{"formula": "Co4GaGe3", "sg": "R3", "xc": "DFT-PBEsol", "net magnetic moment μ [μB per atom]": 0.12}
{"formula": "MgRuP", "sg": "Pnma", "xc": "DFT (r2SCAN)", "net magnetic moment μ [μB per atom]": 0.00}
{"formula": "LaBiSe3", "sg": "Pnma", "xc": "r2SCAN+rVV10", "net magnetic moment μ [μB per atom]": 0.00}
{"formula": "Ti2WGa", "sg": "P4/mmm", "xc": "DFT (r2SCAN)", "net magnetic moment μ [μB per atom]": 0.00}
{"formula": "LiAsSe2", "sg": "Cc", "xc": "vdW-DF3-opt2", "net magnetic moment μ [μB per atom]": 0.00}
{"formula": "TiNb2C2", "sg": "R-3m", "xc": "r2SCAN+rVV10", "net magnetic moment μ [μB per atom]": 0.00}
{"formula": "PbAu2F8", "sg": "I422", "xc": "DFT (r2SCAN)", "net magnetic moment μ [μB per atom]": 0.00}
{"formula": "Sr2LaAu3", "sg": "Cmmm", "xc": "DFT (r2SCAN)", "net magnetic moment μ [μB per atom]": 0.00}